Computed values

NbAlC in P4/nmm, no. 129 by AM05 => density of states within about 0.2 eV of the Fermi level 0.460 states/eV per atom
D022 TaNi$_{3}$ in I4/mmm, no. 139, (001) biaxial strain, ε = -1.2% by r2SCAN+SOC => density of states within about 0.2 eV of the Fermi level 0.364 states/eV per atom, mean Fermi velocity 4.490 10⁵ m/s, energy relative to the unstrained cell 4.174 meV/atom, mean in-plane stress, positive in tension -4.752 GPa
SrCaPt$_{2}$Mg in Imm2, no. 44 by rev-vdW-DF2 => density of states within about 0.2 eV of the Fermi level 0.417 states/eV per atom
Ni$_{3}$Pd in I4/mmm, no. 139, lattice parameters set to Pt$_{3}$Pd values by vdW-DF-C09 => density of states within about 0.2 eV of the Fermi level 2.216 states/eV per atom, mean Fermi velocity 1.918 10⁵ m/s, spin polarisation near the Fermi level -83.79 %, largest spin moment on one atom 0.783 μB